We ran LAK with a full core hole on r2SCAN geometries on an O atom (neighbours In at 2.10 Å (which has 5 O), In at 2.11 Å (3 O), In at 2.29 Å (6 O); 2.41 Å from the defect) at an O vacancy (charge 0; the missing O was bonded to 4 In; nearest metals In at 1.7 Å, In at 2.4 Å, In at 2.5 Å, In at 2.8 Å and Zn at 3.7 Å) in amorphous In-Zn mixed oxide with a molar In-to-Zn ratio of 2:1 (remark: such values missed their lab check; a learned potential made the glass; includes a lasting rearrangement of the glass) and found that its shift of the onset of the O K-edge absorption (relative to the same atom without the defect) is -1.22 eV and its shift of the centroid of the O K-edge absorption (relative to the same atom without the defect) is -0.06 eV. When an O atom (neighbours Ga at 1.87 Å (which has 4 O), In at 2.11 Å (5 O), In at 2.19 Å (6 O); 2.53 Å from the defect) at an O vacancy (charge +2; the missing O was bonded to 3 Ga; nearest metals Ga at 1.9 Å, Ga at 2.2 Å, Ga at 2.6 Å, In at 2.8 Å and Ga at 3.1 Å) in amorphous In-Ga mixed oxide with a molar In-to-Ga ratio of 1:2 is calculated with LAK with a full core hole on r2SCAN geometries (remark: such values missed their lab check; a learned potential made the glass; includes a lasting rearrangement of the glass), the shift of the onset of the O K-edge absorption (relative to the same atom without the defect) is -0.03 eV and the shift of the centroid of the O K-edge absorption (relative to the same atom without the defect) is -0.32 eV. When an O atom (of a hydroxyl; neighbours Ga at 1.90 Å (which has 4 O), Ga at 1.90 Å (4 O); H at 0.969 Å; 0.97 Å from the defect) at interstitial H (charge +1; as a hydroxyl; nearest metals Ga at 2.5 Å, Ga at 2.5 Å, Ga at 2.8 Å, Zn at 3.1 Å and Zn at 3.3 Å) in amorphous Ga-Zn mixed oxide with a molar Ga-to-Zn ratio of 5:1 is calculated with r2SCAN with half a core hole (remark: such values missed their lab check; a learned potential made the glass), the shift of the onset of the O K-edge absorption (relative to the same atom without the defect) is 2.59 eV and the shift of the centroid of the O K-edge absorption (relative to the same atom without the defect) is 1.77 eV. When an O atom (neighbours Ga at 1.88 Å (which has 4 O), Zn at 1.97 Å (4 O), Zn at 2.01 Å (3 O), Zn at 2.03 Å (4 O); 3.19 Å from the defect) at an O vacancy (charge +2; the missing O was bonded to 2 Ga and 1 Zn; nearest metals Zn at 2.3 Å, Ga at 2.9 Å, Ga at 2.9 Å, Zn at 3.0 Å and Zn at 3.2 Å) in amorphous Ga-Zn mixed oxide with a molar Ga-to-Zn ratio of 1:5 is calculated with r2SCAN with half a core hole (remark: such values missed their lab check; a learned potential made the glass; includes a lasting rearrangement of the glass), the shift of the onset of the O K-edge absorption (relative to the same atom without the defect) is 0.36 eV and the shift of the centroid of the O K-edge absorption (relative to the same atom without the defect) is 0.32 eV. When an O atom (of a hydroxyl; neighbours Zn at 1.97 Å (which has 4 O), Zn at 2.06 Å (4 O), Ga at 2.10 Å (5 O); H at 0.984 Å; 0.98 Å from the defect) at interstitial H (charge +1; as a hydroxyl; nearest metals Zn at 2.3 Å, Zn at 2.5 Å, Ga at 2.7 Å, Ga at 3.0 Å and In at 3.0 Å) in a-InGaZnO4 (cooling rate 270 K/ps) is calculated with r2SCAN with half a core hole (remark: such values missed their lab check; a learned potential made the glass), the shift of the onset of the O K-edge absorption (relative to the same atom without the defect) is 2.21 eV and the shift of the centroid of the O K-edge absorption (relative to the same atom without the defect) is 0.76 eV. We ran r2SCAN with half a core hole on an O atom (neighbours Ga at 1.83 Å (which has 4 O), Zn at 1.89 Å (3 O), In at 2.11 Å (5 O); 3.67 Å from the defect) at an O vacancy (charge +2; the missing O was bonded to 1 In and 2 Zn; nearest metals Zn at 2.0 Å, Zn at 2.4 Å, In at 2.7 Å, Ga at 3.1 Å and Ga at 3.5 Å) in amorphous In-Ga-Zn-O (In:Ga:Zn = 1:1:2) (remark: such values missed their lab check; a learned potential made the glass) and found that its shift of the onset of the O K-edge absorption (relative to the same atom without the defect) is -0.04 eV and its shift of the centroid of the O K-edge absorption (relative to the same atom without the defect) is 0.66 eV. When an O atom (neighbours Ga at 1.81 Å (which has 4 O), Zn at 1.94 Å (3 O), In at 2.09 Å (5 O); 2.86 Å from the defect) at an O vacancy (charge 0; the missing O was bonded to 1 Ga and 3 Zn; nearest metals Zn at 1.6 Å, Ga at 1.7 Å, Zn at 2.3 Å, Zn at 2.5 Å and In at 3.2 Å) in amorphous In-Ga-Zn-O (In:Ga:Zn = 3:2:1) is calculated with LAK with a full core hole on r2SCAN geometries (remark: such values missed their lab check; a learned potential made the glass), the shift of the onset of the O K-edge absorption (relative to the same atom without the defect) is 0.26 eV and the shift of the centroid of the O K-edge absorption (relative to the same atom without the defect) is -0.07 eV.